Computed values

Formula  Case  Theory  Remark  Lower principal strain of the bottom electrode to fit the film (positive if tensile) [%]  Higher principal strain of the bottom electrode to fit the film (positive if tensile) [%]  Lower principal strain of the top electrode to fit the film (positive if tensile) [%]  Higher principal strain of the top electrode to fit the film (positive if tensile) [%]
shorted capacitor of polar (Pca21) Hf0.5Zr0.5O2 (001) on Ti-ended TiN(111) and under Nb-ended NbN(111)  8 cation planes thick, ordered alloy, rock-salt TiN and rock-salt NbN strained to fit the film, abrupt single-domain model, polarization counted from cubic fluorite  r²SCAN+rVV10  not checked against measurements  1.2  1.4  -3.0  -2.7
a shorted capacitor of tetragonal (P4mm) PbTiO3 (001) on SrO-ended SrRuO3(001) and under SrO-ended SrVO3(001)  17 cation planes thick, ending in TiO2, cubic perovskite SrRuO3 and cubic perovskite SrVO3 strained to fit the film, abrupt single-domain model  r²SCAN+rVV10  not checked against measurements  -1.0  -1.0  1.5  1.5